| compound | symmetry | method | K0 [GPa] |
|---|---|---|---|
| monoclinic SnSi2S6 | C2, No. 5 | MACE-MPA-0 (machine-learned potential) | 25 |
| orthorhombic HfV3Si4Ge4 | C222, No. 21 | SevenNet-0 (machine-learned potential) | 149 |
| cubic CdMgAl4O8 | F-43m, No. 216 | SevenNet-0 (machine-learned potential) | 176 |
| InGa3Se2S2 | P3m1 | PET-OMat-S+D3(BJ) (machine-learned potential) | 29 |
| cubic CsRbSnI6 | F-43m, No. 216 | DFT-PBE | 9 |
| SnCSi22 | Amm2 | PET-MAD-S 1.6 (machine-learned potential) | 89 |
| orthorhombic ordered Sc0.5Al0.5N | Pmn21, No. 31 | MACE-MPA-0+D3(BJ) (machine-learned potential) | 157 |
| Ag3Pd | Pm-3m | DFT-PBE | 107 |
| monoclinic Bi2Sb2Se3STe2 | Pm, No. 6 | PET-MAD-S 1.6+D3(BJ) (machine-learned potential) | 35 |
| monoclinic AlB2N2P | Cm, No. 8 | PBE+D3(BJ) | 79 |
| monoclinic Nb2W2Mo | C2/m, No. 12 | PET-MAD-S 1.6 (machine-learned potential) | 173 |
| ZnHgIn4S8 | F-43m | PET-OMAD-S (machine-learned potential) | 71 |